Computed values

amorphous-phase InGaZnO4, Ga atom (bonded to 4 O at 1.81 to 1.93 Å), defect-free, quenched sample 3 by LAK on r²SCAN geometries (remark: such values missed their lab check; a learned potential made the glass) -> ⁷¹Ga NMR quadrupolar coupling parameter C_Q 29.9 MHz
amorphous 2:2:1 indium-gallium-zinc oxide, Ga atom (bonded to 4 O at 1.80 to 1.90 Å), defect-free, quenched sample 5 by r²SCAN (remark: such values missed their lab check; a learned potential made the glass) -> ⁷¹Ga NMR quadrupolar coupling parameter C_Q 27.7 MHz, EFG asymmetry parameter η 0.08
In-Ga-O in the amorphous phase (In:Ga at. ratio 3:1), Ga atom (bonded to 4 O at 1.84 to 1.93 Å), defect-free, quenched sample 4 by r²SCAN (remark: such values missed their lab check; a learned potential made the glass; the sign means little, as η is near 1) -> ⁷¹Ga NMR quadrupolar coupling parameter C_Q -13.4 MHz, EFG asymmetry parameter η 0.98
amorphous 1:3:2 indium-gallium-zinc oxide, Ga atom (bonded to 4 O at 1.82 to 1.93 Å), defect-free, quenched sample 4 by r²SCAN with semicore states (remark: such values missed their lab check; a learned potential made the glass) -> ⁷¹Ga NMR quadrupolar coupling parameter C_Q 21.7 MHz
amorphous In-Ga-Zn oxide (In:Ga:Zn = 10:1:1), Ga atom (bonded to 4 O; to 5 O without the defect; 2.52 Å from the defect) at an O vacancy (charge +2; the missing O was bonded to 2 In, 1 Ga and 1 Zn; nearest metals Zn at 1.9 Å, In at 2.3 Å, In at 2.5 Å, Ga at 2.5 Å and Ga at 3.6 Å) by LAK on r²SCAN geometries (remark: such values missed their lab check; a learned potential made the glass) -> ⁷¹Ga NMR quadrupolar coupling parameter C_Q 21.8 MHz
amorphous In-Ga-Zn oxide (In:Ga:Zn = 1:2:1), Ga atom (bonded to 5 O at 1.84 to 2.22 Å), defect-free, quenched sample 3 by LAK on r²SCAN geometries (remark: such values missed their lab check; a learned potential made the glass) -> ⁷¹Ga NMR quadrupolar coupling parameter C_Q 18.2 MHz
amorphous-phase Ga2O3, Ga atom (bonded to 5 O at 1.90 to 2.01 Å) (the lower in coupling of 2 such), defect-free, quenched sample 4 by LAK on r²SCAN geometries (remark: such values missed their lab check; a learned potential made the glass) -> ⁷¹Ga NMR quadrupolar coupling parameter C_Q 10.8 MHz
amorphous Ga-Zn oxide (Ga:Zn = 1:1), Ga atom (bonded to 4 O; 3.74 Å from the defect) at interstitial H (charge -1; as a hydroxyl; nearest metals Zn at 2.3 Å, Ga at 2.3 Å, Ga at 2.5 Å, Ga at 3.2 Å and Zn at 3.3 Å) by HSE06 on r²SCAN geometries (remark: such values missed their lab check; a learned potential made the glass; it may ionize in a larger cell; metals trap two of the electrons, and in HSE06 such forms are almost never as stable as charge +1; includes a lasting rearrangement of the glass) -> ⁷¹Ga NMR quadrupolar coupling parameter C_Q 21.8 MHz